Calculated properties

Within derived from strained cells' stresses (r2SCAN+rVV10), Ag$_{3}$Cs$_{3}$Sb$_{2}$ (R$\bar{3}$m) (temperature: 600, carriers: holes, doping: 19) is found to have a speed of longitudinal sound of 2.3 km/s. Bi$_{2}$GeTe$_{4}$ (R$\bar{3}$m) (temperature: 600, bands: hse06, carriers: holes, doping: 19) was studied in derived from strained cells' stresses (r2SCAN+rVV10), where its speed of longitudinal sound equals 2.9 km/s. ScTlS$_{2}$ (R$\bar{3}$m) (temperature: 600, bands: hse06, carriers: electrons, doping: 19) was studied in derived from strained cells' stresses (r2SCAN+rVV10), where its speed of longitudinal sound equals 4.3 km/s. TlInSe2 (P63/mmc) (temperature: 600, carriers: electrons, doping: 19) was studied in derived from strained cells' stresses (r2SCAN+rVV10), where its speed of longitudinal sound equals 3.3 km/s. ErAgTe$_{2}$ (P$\bar{4}$2$_{1}$m) was studied in derived from strained cells' stresses (PBEsol), where its speed of longitudinal sound equals 3.2 km/s.